DFT results

According to transition-state theory on ωB97M(2)//PBE0-D3(BJ), the gas-phase reaction SiMe(NMe2)3 + NH3 → SiMe(NH2)(NMe2)2 + HNMe2 (remark: not checked against measurements; the barrier from the reactants' complex may be much higher) has a log10 of the effective first-order rate constant in s⁻¹ for 100 Pa of coreactant at 200 °C of -15.6, a log10 of the effective first-order rate constant in s⁻¹ for 100 Pa of coreactant at 300 °C of -12.6 and a log10 of the effective first-order rate constant in s⁻¹ for 100 Pa of coreactant at 400 °C of -10.4.
According to transition-state theory on ωB97M-V//PBE0-D3(BJ), the gas-phase reaction HfCp2Me2 + NH3 → HfCp2Me(NH2) + CH4 (remark: not checked against measurements; the barrier from the reactants' complex may be much higher) has a log10 of the effective first-order rate constant in s⁻¹ for 100 Pa of coreactant at 200 °C of -7.3, a log10 of the effective first-order rate constant in s⁻¹ for 100 Pa of coreactant at 300 °C of -5.7 and a log10 of the effective first-order rate constant in s⁻¹ for 100 Pa of coreactant at 400 °C of -4.5.
At the transition-state theory on ωB97M(2)//PBE0-D3(BJ) level, the gas-phase reaction TiCl4 + H2 → TiHCl3 + HCl (remark: not checked against measurements) shows a log10 of the effective first-order rate constant in s⁻¹ for 100 Pa of coreactant at 200 °C of -14.5, a log10 of the effective first-order rate constant in s⁻¹ for 100 Pa of coreactant at 300 °C of -11.1 and a log10 of the effective first-order rate constant in s⁻¹ for 100 Pa of coreactant at 400 °C of -8.7.
At the transition-state theory on ωB97M-V//PBE0-D3(BJ) level, the gas-phase reaction SiH4 + NH3 → SiH3(NH2) + H2 (remark: not checked against measurements; the barrier from the reactants' complex may be much higher) shows a log10 of the effective first-order rate constant in s⁻¹ for 100 Pa of coreactant at 200 °C of -15.5, a log10 of the effective first-order rate constant in s⁻¹ for 100 Pa of coreactant at 300 °C of -12.1 and a log10 of the effective first-order rate constant in s⁻¹ for 100 Pa of coreactant at 400 °C of -9.7.
According to transition-state theory on ωB97M(2)//PBE0-D3(BJ), the gas-phase reaction Ga(Me-amd) + H2O → Ga(OH) + HMe-amd (Me-amd: N,N'-dimethylacetamidinato) (remark: not checked against measurements; the saddle lies below the separated products; the reactants first form a complex; the barrier from the reactants' complex may be much higher) has a log10 of the effective first-order rate constant in s⁻¹ for 100 Pa of coreactant at 200 °C of 3.6, a log10 of the effective first-order rate constant in s⁻¹ for 100 Pa of coreactant at 300 °C of 3.3 and a log10 of the effective first-order rate constant in s⁻¹ for 100 Pa of coreactant at 400 °C of 3.1.
At the transition-state theory on r2SCAN-D4//PBE0-D3(BJ) level, the gas-phase reaction P(NMe2)3 + H2O → P(NMe2)2(OH) + HNMe2 (remark: not checked against measurements; the barrier from the reactants' complex may be much higher) shows a log10 of the effective first-order rate constant in s⁻¹ for 100 Pa of coreactant at 200 °C of -10.6, a log10 of the effective first-order rate constant in s⁻¹ for 100 Pa of coreactant at 300 °C of -8.4 and a log10 of the effective first-order rate constant in s⁻¹ for 100 Pa of coreactant at 400 °C of -6.8.
At the transition-state theory on CCSD(T)//PBE0-D3(BJ) level, the gas-phase reaction ZnEt2 + HF → ZnEtF + C2H6 (remark: not checked against measurements; the barrier from the reactants' complex may be much higher) shows a log10 of the effective first-order rate constant in s⁻¹ for 100 Pa of coreactant at 200 °C of -1.1, a log10 of the effective first-order rate constant in s⁻¹ for 100 Pa of coreactant at 300 °C of -0.4 and a log10 of the effective first-order rate constant in s⁻¹ for 100 Pa of coreactant at 400 °C of 0.1.
At the transition-state theory on ωB97M(2)//PBE0-D3(BJ) level, the gas-phase reaction PH2(tBu) + NH3 → PH(tBu)(NH2) + H2 (remark: not checked against measurements; the barrier from the reactants' complex may be much higher) shows a log10 of the effective first-order rate constant in s⁻¹ for 100 Pa of coreactant at 200 °C of -26.2, a log10 of the effective first-order rate constant in s⁻¹ for 100 Pa of coreactant at 300 °C of -21.3 and a log10 of the effective first-order rate constant in s⁻¹ for 100 Pa of coreactant at 400 °C of -17.8.